Simulation summary

crystal, space group, method, result
AlTlSCl2, Pnma, DFT (r2SCAN), volume per atom 27.4 Å3/atom
InK3Br4, Pm-3m, hybrid DFT (HSE06), calculated direct band gap 2.66 eV